DFT results

BaSr(O₂)₂ (space group C2/m, monoclinic); r2SCAN meta-GGA; heat of formation -2.1 eV atom⁻¹
cubic yttrium oxide (space group Ia3̄, cubic), substitutional Si impurity at the Y site paired with a substitutional Si impurity at the Y site (Si_Y–Si_Y); HSE06 hybrid DFT; (+3/+2) CTL above the VBM 0.56 eV; (+3/+2) CTL below the CBM 5.10 eV
monoclinic zirconia (space group P2₁/c, monoclinic), substitutional Hf impurity at the Zr site paired with a substitutional Si impurity at the Zr site (Hf_Zr–Si_Zr); r2SCAN meta-GGA; (+1/0) CTL above the VBM 0.14 eV; (0/-1) CTL above the VBM 3.94 eV
CdMoTeO₆ (cadmium telluromolybdate) (space group P4̄2₁m, tetragonal), substitutional Sb impurity at the Te site (Sb_Te), in the growth that favours it most; r2SCAN+rVV10 with HSE06 band edges; ΔE_f(q = +1) with the Fermi energy at the VBM -0.37 eV; ΔE_f(q = -1) with the Fermi energy at the VBM 3.40 eV
L12 Cu3Ag (space group Pm-3m), dilute La solute; r2SCAN meta-GGA (remark: it replaces Ag; with a chemical potential of 0.0 eV for the replaced atom); heat of solution ΔH_sol from the pure element 1.10 eV
Cu₂CdSnSe₂S₂ (space group C2, monoclinic), substitutional Al impurity at the Sn site (Al_Sn); HSE06 hybrid DFT; (0/-1) CTL above the VBM 0.04 eV; (0/-1) CTL below the CBM 0.81 eV
9R-cesium nickel fluoride(011̄2) surface, terminated by half a plane of F over Cs; r2SCAN+U; μ_loc (topmost Ni atoms) 1.67 Bohr magnetons
15R-zinc sulfide, S interstitial (Sᵢ); HSE06 hybrid DFT; (+1/0) CTL above the VBM 0.61 eV; (+1/0) CTL below the CBM 2.82 eV; (0/-2) CTL above the VBM 3.10 eV; (0/-2) CTL below the CBM 0.32 eV
α-quartz GeO2 (space group P3121), Si on Ge's site next to a vacancy of Ge; HSE06 hybrid DFT (remark: Si_Ge–v_Ge(-4) may not be converged; Si_Ge–v_Ge can rearrange into a lower defect); metastable (-3/-4) CTL above the VBM 4.28 eV; metastable (-3/-4) CTL below the CBM 1.19 eV
Y₃Mg₂Au₃In(011) surface (space group Amm2, orthorhombic), terminated by YMg over Au; r2SCAN meta-GGA; workfunction 3.5 eV
CaMo₂O₄ (space group Fd3̄m, cubic); r2SCAN+U; ΔE_hull 34 meV per atom; ρ 5.15 g/cm^3
CuAu-ordered GaAlN₂, N interstitial (Nᵢ); HSE06 hybrid DFT; (+2/+1) CTL above the VBM 0.42 eV; (+2/+1) CTL below the CBM 3.74 eV; (+1/0) CTL above the VBM 2.00 eV; (+1/0) CTL below the CBM 2.17 eV; (0/-1) CTL above the VBM 3.11 eV; (0/-1) CTL below the CBM 1.06 eV
magnesium aluminate spinel, substitutional vanadium impurity at the Mg site; HSE06 hybrid DFT; luminescence band width at 300 K for capture of a hole by the defect with charge 0 0.82 eV
SnGeO₄ (space group I4₁md, tetragonal), H in an interstitial position (Hᵢ); HSE06 hybrid DFT; (+1/0) CTL above the VBM 3.04 eV; (+1/0) CTL below the CBM 0.01 eV
YVₓAl₁₋ₓO₃ (x = 0.375) (space group Pnma, orthorhombic), random-alloy phase; r2SCAN+U; mean nearest-neighbor V–O bond distance 2.00 Å; mean nearest-neighbor Al–O bond distance 1.92 Å
ZnBeGe₂N₄ (space group I4̄, tetragonal), self-trapped hole polaron; r2SCAN meta-GGA (remark: no self-trapped carrier was found); self-trapping energy E_ST 0.00 eV